MACE-MPA-0 (machine-learned potential) run on tetragonal HgZr5 [P4/mmm, #123], in the unit cell of Zr5Zn finished: lowest zone-centre optic mode frequency (negative when imaginary) = 58.42 cm⁻¹
r2SCAN run on monoclinic AlAs4BGaIn [Pm, #6] finished: lowest zone-centre optic mode frequency (negative when imaginary) = 60.12 cm⁻¹
HSE06 run on cubic Fe3Ge [Pm-3m, #221], -3% uniaxial deformation along [111], cell otherwise fixed finished: lowest zone-centre optic mode frequency (negative when imaginary) = 200.7 cm⁻¹
r2SCAN run on Ga2S2Te [Cc], +3% uniaxial strain along [100], other dimensions held finished: lowest zone-centre optic mode frequency (negative when imaginary) = 54.90 cm⁻¹
PBEsol run on Ga2MoWO8F2 [P-4m2], -1.6% uniaxial strain along [100] finished: lowest zone-centre optic mode frequency (negative when imaginary) = -83.19 cm⁻¹
PBEsol run on Nb4TaCN4 [P-6m2] finished: lowest zone-centre optic mode frequency (negative when imaginary) = 97.96 cm⁻¹, phonon resistivity ρph perpendicular to c at T = 300 K = 15.82 μΩ cm, phonon resistivity ρph parallel to c at T = 300 K = 62.85 μΩ cm, e-ph coupling constant = 0.197, mean free path le of conduction electrons at 300 K = 10.37 nm
PBEsol run on tetragonal MgTe2Zn [P-4m2, #115], under biaxial strain of -2.25% in the (001) plane, other dimensions fixed finished: lowest zone-centre optic mode frequency (negative when imaginary) = 32.48 cm⁻¹, ε∞ (isotropic average) = 7.112, zero-frequency electronic refractive index (directional average) = 2.667, birefringence Δn (ne − no) = -0.036
PBEsol run on orthorhombic HfN4TiZr2 [Pmm2, #25] finished: lowest zone-centre optic mode frequency (negative when imaginary) = 165.6 cm⁻¹, e-ph coupling constant = 0.348, mean free path le of conduction electrons at 300 K = 8.993 nm